Relaxed structures from a DFT study of SiN(C(CH3)(NCH(CH3)2))(CH(CH3)2) adsorbed on Ni/Si-terminated NiSi(010) (axes b < a < c)

They can include metastable forms and reference structures, such as a clean host or a free molecule. Learned potentials proposed many of the starting structures, and made any amorphous part.

A slab (C8H17N2Ni60Si61), relaxed in rev-vdW-DF2 with the first 48 atoms held:
148
Lattice="15.2252 0 0 -4.7476 11.3801 0 0 0 25" pbc="T T F"
Ni 6.304 1.151 6
Ni 13.917 1.151 6
Ni 0.941 2.584 6
Ni 8.554 2.584 6
Si 3.21 2.788 6
Si 10.822 2.788 6
Si -1.292 3.429 6
Si 6.32 3.429 6
Ni 2.184 4.944 6
Ni 9.797 4.944 6
Ni 4.434 6.378 6
Ni 12.046 6.378 6
Si -0.91 6.582 6
Si 6.702 6.582 6
Si 2.2 7.222 6
Si 9.813 7.222 6
Ni -1.936 8.738 6
Ni 5.677 8.738 6
Ni 0.314 10.171 6
Ni 7.926 10.171 6
Si 2.582 10.375 6
Si 10.195 10.375 6
Si -1.92 11.015 6
Si 5.693 11.015 6
Si 4.785 0.365 7.682
Si 12.397 0.365 7.682
Si 0.283 1.005 7.682
Si 7.895 1.005 7.682
Ni 2.552 1.209 7.682
Ni 10.164 1.209 7.682
Ni 4.801 2.643 7.682
Ni 12.414 2.643 7.682
Si 0.665 4.158 7.682
Si 8.277 4.158 7.682
Si 3.775 4.798 7.682
Si 11.388 4.798 7.682
Ni -1.569 5.003 7.682
Ni 6.044 5.003 7.682
Ni 0.681 6.436 7.682
Ni 8.294 6.436 7.682
Si 4.157 7.952 7.682
Si 11.77 7.952 7.682
Si -0.345 8.592 7.682
Si 7.268 8.592 7.682
Ni 1.924 8.796 7.682
Ni 9.537 8.796 7.682
Ni -3.439 10.229 7.682
Ni 4.174 10.229 7.682
Si 10.716 2.886 9.224
Si -1.179 3.316 9.221
Si -1.016 6.682 9.213
Si 2.32 7.124 9.224
Si 2.461 10.479 9.229
Si 5.794 10.922 9.229
Ni 11.965 6.386 9.309
Ni 13.968 1.058 9.387
Ni 6.226 1.203 9.392
Ni 0.992 2.493 9.418
Ni 8.465 2.643 9.378
Si 3.258 2.699 9.431
Si 6.243 3.488 9.44
Ni 2.241 4.857 9.38
Ni 9.717 4.983 9.403
Ni 4.501 6.313 9.372
Si 9.726 7.25 9.407
Ni 5.727 8.658 9.371
Ni -2.014 8.785 9.402
Ni 7.968 10.109 9.373
Ni 0.21 10.231 9.413
Si 10.248 10.308 9.417
Si 6.784 6.517 9.457
Si -2.014 11.078 9.454
Ni 10.175 1.211 10.695
Ni 12.4 2.659 10.706
Ni -1.549 4.987 10.666
Ni 0.677 6.45 10.676
Ni 1.938 8.779 10.705
Ni 4.151 10.248 10.694
Si 12.314 0.401 10.94
Si 7.938 0.961 10.935
Si 0.583 4.199 10.934
Si 11.437 4.749 10.937
Si 4.096 7.986 10.936
Si -0.313 8.516 10.939
Si 11.782 7.851 11.064
Ni 9.55 8.769 11.141
Si 4.775 0.336 11.223
Si 0.222 0.991 11.218
Ni 4.734 2.645 11.234
Si 8.367 4.174 11.214
Si 3.779 4.906 11.176
Si 7.252 8.68 11.184
Ni -3.508 10.214 11.243
Ni 2.529 1.097 11.346
Ni 6.08 4.966 11.255
Ni 8.255 6.497 11.312
Si 2.82 3.083 12.536
Ni 1.879 5.209 12.528
Ni 5.37 8.989 12.546
Ni 0.531 9.886 12.538
Ni 6.478 0.904 12.585
Ni 13.594 1.376 12.563
Ni 8.832 2.318 12.557
Ni 0.616 2.742 12.595
Si 11.127 2.728 12.648
Si -1.518 3.731 12.633
Ni 10.023 4.797 12.636
Ni 12.359 6.062 12.554
Si -0.602 6.483 12.594
Ni 4.173 6.572 12.64
Ni -1.869 8.494 12.594
Si 2.862 10.23 12.619
Ni 7.58 10.375 12.645
Si 5.443 11.343 12.648
Si 6.603 3.137 12.659
Si 6.394 6.868 12.708
Si 2.045 7.541 12.664
Si 10.18 7.083 12.812
Si 9.82 10.598 12.791
Si -1.68 10.698 12.932
Si 11.373 9.058 13.669
H 3.971 1.365 14.097
N -1.866 11.142 14.749
C 3.736 0.95 15.095
H 0.779 11.094 15.248
H 1.986 2.218 15.361
H 9.351 8.133 15.435
N -3.368 9.454 15.408
H 5.795 1.452 15.482
H 11.578 6.683 15.503
C 5.106 0.622 15.705
H 3.537 2.994 15.745
C -2.471 10.408 15.707
C 2.969 2.054 15.827
H 9.317 9.662 16.35
C 11.813 7.199 16.447
C 9.702 8.631 16.351
C 11.228 8.614 16.471
H -2.317 7.222 16.551
H 5.097 0.495 16.797
H 2.82 1.851 16.895
H 9.268 8.096 17.208
C -2.133 10.619 17.162
H 11.393 6.606 17.273
H -1.341 11.347 17.297
H -3.758 9.063 17.44
H -1.792 9.671 17.603
H -3.013 10.96 17.727

A slab (C8H17N2Ni60Si61), relaxed in rev-vdW-DF2 with the first 48 atoms held:
148
Lattice="15.2252 0 0 -4.7476 11.3801 0 0 0 25" pbc="T T F"
Ni 6.304 1.151 6
Ni 13.917 1.151 6
Ni 0.941 2.584 6
Ni 8.554 2.584 6
Si 3.21 2.788 6
Si 10.822 2.788 6
Si -1.292 3.429 6
Si 6.32 3.429 6
Ni 2.184 4.944 6
Ni 9.797 4.944 6
Ni 4.434 6.378 6
Ni 12.046 6.378 6
Si -0.91 6.582 6
Si 6.702 6.582 6
Si 2.2 7.222 6
Si 9.813 7.222 6
Ni -1.936 8.738 6
Ni 5.677 8.738 6
Ni 0.314 10.171 6
Ni 7.926 10.171 6
Si 2.582 10.375 6
Si 10.195 10.375 6
Si -1.92 11.015 6
Si 5.693 11.015 6
Si 4.785 0.365 7.682
Si 12.397 0.365 7.682
Si 0.283 1.005 7.682
Si 7.895 1.005 7.682
Ni 2.552 1.209 7.682
Ni 10.164 1.209 7.682
Ni 4.801 2.643 7.682
Ni 12.414 2.643 7.682
Si 0.665 4.158 7.682
Si 8.277 4.158 7.682
Si 3.775 4.798 7.682
Si 11.388 4.798 7.682
Ni -1.569 5.003 7.682
Ni 6.044 5.003 7.682
Ni 0.681 6.436 7.682
Ni 8.294 6.436 7.682
Si 4.157 7.952 7.682
Si 11.77 7.952 7.682
Si -0.345 8.592 7.682
Si 7.268 8.592 7.682
Ni 1.924 8.796 7.682
Ni 9.537 8.796 7.682
Ni -3.439 10.229 7.682
Ni 4.174 10.229 7.682
Si 10.701 2.896 9.219
Si -1.183 3.329 9.21
Si -1.016 6.682 9.219
Si 2.316 7.113 9.229
Si 2.48 10.474 9.235
Si 5.798 10.915 9.226
Ni 13.932 1.071 9.313
Ni 6.216 1.187 9.419
Ni 0.998 2.51 9.399
Ni 8.457 2.629 9.386
Si 6.225 3.466 9.433
Ni 2.254 4.844 9.406
Ni 9.721 5.005 9.374
Ni 4.491 6.307 9.396
Ni 11.958 6.425 9.369
Si 6.767 6.51 9.44
Ni 5.739 8.656 9.38
Ni -2.005 8.779 9.367
Ni 7.972 10.096 9.406
Ni 0.228 10.216 9.385
Si 10.231 10.29 9.405
Si -1.984 11.063 9.416
Si 3.283 2.7 9.454
Si 9.739 7.297 9.456
Ni 10.187 1.198 10.7
Ni 12.391 2.672 10.666
Ni -1.559 4.993 10.675
Ni 0.673 6.44 10.689
Ni 1.942 8.78 10.7
Ni 4.172 10.243 10.712
Si 12.352 0.418 10.938
Si 7.945 0.928 10.95
Si 0.587 4.178 10.932
Si 11.421 4.742 10.934
Si 4.104 7.997 10.939
Si -0.303 8.51 10.928
Si 0.182 1.012 11.066
Ni -3.467 10.241 11.136
Si 4.778 0.305 11.214
Ni 2.545 1.141 11.239
Si 8.386 4.174 11.183
Si 3.737 4.789 11.223
Ni 6.049 4.937 11.235
Si 11.854 7.945 11.178
Si 7.279 8.681 11.214
Ni 4.688 2.617 11.349
Ni 8.256 6.467 11.255
Ni 9.602 8.76 11.314
Ni 8.832 2.321 12.527
Si 6.641 3.073 12.548
Ni 1.855 5.148 12.543
Ni 12.327 6.098 12.539
Ni 6.473 0.852 12.599
Ni 13.58 1.445 12.559
Ni 0.696 2.634 12.6
Si 11.164 2.609 12.639
Si -1.404 3.732 12.598
Ni 4.171 6.532 12.579
Si 2.029 7.495 12.626
Ni -1.708 8.409 12.636
Ni 5.401 8.979 12.556
Ni 0.562 9.854 12.563
Si 2.885 10.2 12.642
Ni 7.771 10.386 12.632
Si 5.613 11.299 12.628
Ni 10.032 4.677 12.652
Si -0.559 6.368 12.663
Si 6.391 6.831 12.657
Si 10.126 6.922 12.704
Si -1.667 10.658 12.776
Si 10.034 10.737 12.817
Si 2.873 3.006 12.933
Si 1.434 0.706 13.67
H 4.755 4.199 14.091
N 3.34 2.876 14.749
C 4.387 3.9 15.09
H 2.891 5.479 15.243
N 1.84 1.186 15.407
H 5.896 2.353 15.383
H -3.947 9.924 15.382
H 4.564 6.008 15.508
H 14.356 0.594 15.6
C 2.698 2.175 15.706
H 6.455 4.013 15.679
C 3.847 5.196 15.709
C 5.607 3.324 15.814
H -2.377 10.026 16.218
C -3.442 10.294 16.286
C 1.126 0.423 16.475
C -0.344 0.843 16.534
H -0.44 1.927 16.694
H 3.706 5.152 16.799
H 5.46 3.195 16.895
H -3.88 9.77 17.149
C 2.913 2.495 17.165
H 3.527 3.378 17.304
H 14.375 0.32 17.359
H 1.592 0.67 17.434
H 3.399 1.656 17.684
H 1.945 2.683 17.651

A slab (C8H17N2Ni60Si61), relaxed in rev-vdW-DF2 with the first 48 atoms held:
148
Lattice="15.2252 0 0 -4.7476 11.3801 0 0 0 25" pbc="T T F"
Ni 6.304 1.151 6
Ni 13.917 1.151 6
Ni 0.941 2.584 6
Ni 8.554 2.584 6
Si 3.21 2.788 6
Si 10.822 2.788 6
Si -1.292 3.429 6
Si 6.32 3.429 6
Ni 2.184 4.944 6
Ni 9.797 4.944 6
Ni 4.434 6.378 6
Ni 12.046 6.378 6
Si -0.91 6.582 6
Si 6.702 6.582 6
Si 2.2 7.222 6
Si 9.813 7.222 6
Ni -1.936 8.738 6
Ni 5.677 8.738 6
Ni 0.314 10.171 6
Ni 7.926 10.171 6
Si 2.582 10.375 6
Si 10.195 10.375 6
Si -1.92 11.015 6
Si 5.693 11.015 6
Si 4.785 0.365 7.682
Si 12.397 0.365 7.682
Si 0.283 1.005 7.682
Si 7.895 1.005 7.682
Ni 2.552 1.209 7.682
Ni 10.164 1.209 7.682
Ni 4.801 2.643 7.682
Ni 12.414 2.643 7.682
Si 0.665 4.158 7.682
Si 8.277 4.158 7.682
Si 3.775 4.798 7.682
Si 11.388 4.798 7.682
Ni -1.569 5.003 7.682
Ni 6.044 5.003 7.682
Ni 0.681 6.436 7.682
Ni 8.294 6.436 7.682
Si 4.157 7.952 7.682
Si 11.77 7.952 7.682
Si -0.345 8.592 7.682
Si 7.268 8.592 7.682
Ni 1.924 8.796 7.682
Ni 9.537 8.796 7.682
Ni -3.439 10.229 7.682
Ni 4.174 10.229 7.682
Si 10.701 2.896 9.219
Si -1.183 3.33 9.211
Si -1.015 6.682 9.22
Si 2.316 7.113 9.229
Si 2.48 10.473 9.235
Si 5.798 10.915 9.226
Ni 13.932 1.071 9.313
Ni 6.216 1.187 9.419
Ni 0.998 2.51 9.399
Ni 8.457 2.629 9.386
Si 6.225 3.465 9.433
Ni 2.255 4.844 9.407
Ni 9.721 5.005 9.374
Ni 4.491 6.307 9.396
Ni 11.959 6.425 9.369
Si 6.767 6.51 9.44
Ni 5.739 8.655 9.38
Ni -2.005 8.779 9.367
Ni 7.972 10.096 9.405
Ni 0.228 10.216 9.385
Si 10.231 10.29 9.405
Si -1.984 11.063 9.416
Si 3.283 2.7 9.455
Si 9.739 7.297 9.456
Ni 10.187 1.197 10.7
Ni 12.392 2.672 10.665
Ni -1.559 4.993 10.676
Ni 0.673 6.44 10.69
Ni 1.942 8.779 10.701
Ni 4.172 10.243 10.713
Si 12.352 0.418 10.938
Si 7.945 0.928 10.95
Si 0.588 4.177 10.933
Si 11.422 4.742 10.934
Si 4.104 7.996 10.94
Si -0.303 8.509 10.928
Si 0.182 1.012 11.066
Ni -3.466 10.241 11.136
Si 4.778 0.304 11.214
Ni 2.545 1.14 11.239
Si 8.387 4.174 11.183
Si 3.738 4.789 11.224
Ni 6.05 4.936 11.235
Si 11.855 7.945 11.178
Si 7.28 8.681 11.214
Ni 4.689 2.617 11.349
Ni 8.256 6.467 11.255
Ni 9.602 8.759 11.313
Ni 8.833 2.32 12.527
Si 6.642 3.073 12.547
Ni 1.857 5.147 12.544
Ni 12.326 6.098 12.539
Ni 6.473 0.852 12.599
Ni 13.58 1.444 12.559
Ni 0.697 2.633 12.6
Si 11.165 2.609 12.639
Si -1.403 3.732 12.598
Ni 4.171 6.531 12.581
Si 2.03 7.494 12.627
Ni -1.708 8.408 12.636
Ni 5.402 8.979 12.556
Ni 0.562 9.854 12.563
Si 2.885 10.2 12.642
Ni 7.771 10.386 12.632
Si 5.613 11.299 12.628
Ni 10.033 4.677 12.652
Si -0.559 6.367 12.664
Si 6.391 6.831 12.657
Si 10.126 6.922 12.704
Si -1.666 10.657 12.776
Si 10.033 10.736 12.816
Si 2.874 3.005 12.933
Si 1.433 0.704 13.669
H 4.785 4.161 14.094
N 3.339 2.87 14.749
C 4.406 3.874 15.091
H 2.94 5.483 15.24
N 1.836 1.183 15.406
H 5.885 2.3 15.389
H -3.931 9.915 15.378
H 4.625 5.981 15.489
H 14.355 0.573 15.597
C 2.692 2.174 15.706
H 6.468 3.947 15.707
C 3.893 5.186 15.703
C 5.607 3.271 15.825
H -2.365 10.028 16.219
C -3.431 10.288 16.284
C 1.126 0.416 16.473
C 14.878 0.826 16.532
H -0.451 1.91 16.691
H 3.76 5.154 16.793
H 5.442 3.136 16.903
H -3.868 9.762 17.145
C 2.894 2.506 17.164
H 3.492 3.4 17.3
H 14.375 0.3 17.357
H 1.59 0.667 17.433
H 1.92 2.681 17.643
H 3.39 1.678 17.692

A slab (C8H17N2Ni60Si61), relaxed in rev-vdW-DF2 with the first 48 atoms held:
148
Lattice="15.2252 0 0 -4.7476 11.3801 0 0 0 25" pbc="T T F"
Ni 6.304 1.151 6
Ni 13.917 1.151 6
Ni 0.941 2.584 6
Ni 8.554 2.584 6
Si 3.21 2.788 6
Si 10.822 2.788 6
Si -1.292 3.429 6
Si 6.32 3.429 6
Ni 2.184 4.944 6
Ni 9.797 4.944 6
Ni 4.434 6.378 6
Ni 12.046 6.378 6
Si -0.91 6.582 6
Si 6.702 6.582 6
Si 2.2 7.222 6
Si 9.813 7.222 6
Ni -1.936 8.738 6
Ni 5.677 8.738 6
Ni 0.314 10.171 6
Ni 7.926 10.171 6
Si 2.582 10.375 6
Si 10.195 10.375 6
Si -1.92 11.015 6
Si 5.693 11.015 6
Si 4.785 0.365 7.682
Si 12.397 0.365 7.682
Si 0.283 1.005 7.682
Si 7.895 1.005 7.682
Ni 2.552 1.209 7.682
Ni 10.164 1.209 7.682
Ni 4.801 2.643 7.682
Ni 12.414 2.643 7.682
Si 0.665 4.158 7.682
Si 8.277 4.158 7.682
Si 3.775 4.798 7.682
Si 11.388 4.798 7.682
Ni -1.569 5.003 7.682
Ni 6.044 5.003 7.682
Ni 0.681 6.436 7.682
Ni 8.294 6.436 7.682
Si 4.157 7.952 7.682
Si 11.77 7.952 7.682
Si -0.345 8.592 7.682
Si 7.268 8.592 7.682
Ni 1.924 8.796 7.682
Ni 9.537 8.796 7.682
Ni -3.439 10.229 7.682
Ni 4.174 10.229 7.682
Si 3.087 2.879 9.239
Si 6.423 3.344 9.228
Si 6.61 6.671 9.241
Si 9.914 7.133 9.217
Si 10.091 10.469 9.249
Si -1.803 10.916 9.217
Ni 9.785 4.884 9.303
Ni 12.089 6.329 9.333
Ni -1.885 8.656 9.345
Ni 6.362 1.075 9.377
Ni 13.855 1.186 9.392
Ni 8.586 2.515 9.392
Ni 0.836 2.605 9.437
Si 10.832 2.732 9.377
Si -1.333 3.462 9.396
Ni 2.089 4.968 9.418
Ni 4.357 6.414 9.366
Si -0.851 6.535 9.403
Si 2.119 7.247 9.427
Ni 5.624 8.79 9.39
Ni 0.372 10.105 9.386
Ni 7.855 10.235 9.442
Si 2.642 10.311 9.423
Si 5.651 11.086 9.444
Ni 2.556 1.166 10.696
Ni 4.805 2.658 10.687
Ni 6.065 4.994 10.739
Ni 8.296 6.447 10.736
Ni 9.592 8.746 10.739
Ni -3.435 10.207 10.675
Si 4.718 0.406 10.939
Si 3.816 4.73 10.941
Si 7.33 8.511 10.944
Si 8.231 4.193 10.953
Si 11.268 4.875 11.048
Si 11.785 7.91 10.979
Si 0.258 0.881 11.074
Ni 12.342 2.751 11.062
Ni -1.619 5.014 11.071
Si 7.915 1.083 11.193
Si 4.2 7.939 11.154
Si -0.388 8.637 11.152
Ni 1.922 8.731 11.219
Ni 4.132 10.249 11.221
Ni 10.235 1.197 11.263
Si 0.55 4.075 11.25
Ni 0.595 6.406 11.265
Si 12.732 0.53 11.358
Ni 6.038 1.38 12.537
Ni 4.639 6.135 12.534
Ni 8.203 9.946 12.473
Si 6.035 10.732 12.51
Ni 1.304 2.256 12.557
Si 3.576 2.668 12.623
Ni 8.395 2.762 12.631
Ni 2.304 4.669 12.558
Ni 9.528 5.141 12.576
Si 6.964 6.428 12.643
Si 2.441 6.912 12.642
Si 9.8 7.397 12.611
Ni 5.853 8.501 12.59
Ni -2.237 8.976 12.589
Si 10.624 9.964 12.621
Ni 0.06 10.32 12.594
Si 2.278 10.613 12.643
Si 6.259 3.699 12.652
Ni 11.928 6.343 12.678
Si -2.054 11.331 12.661
Si 10.663 3.058 12.78
Si -1.129 6.876 12.768
Ni 14.388 0.659 13.115
Si 12.835 4.101 13.113
Si -0.492 2.808 13.727
H 8.312 10.168 14.501
H 0.496 5.169 14.921
N 14.006 0.513 15.074
N -0.387 2.612 15.524
H 2.27 3.402 15.516
C 8.578 10.635 15.478
H 11.367 0.177 15.559
H 10.436 9.519 15.582
C 0.061 5.009 15.923
H -1.01 5.253 15.877
C 14.392 1.407 15.97
H 8.999 8.62 16.117
C 9.492 9.604 16.143
H 6.683 9.897 16.197
C 7.225 10.854 16.154
C 0.298 3.582 16.409
C 1.794 3.268 16.5
H 0.554 5.719 16.604
H 1.974 2.23 16.818
H 2.285 3.942 17.218
H 9.738 9.827 17.191
H 7.294 11.249 17.177
H -0.15 3.499 17.411
C 14.355 1.194 17.462
H 13.976 0.212 17.731
H 0.14 1.296 17.884
H 13.718 1.954 17.938
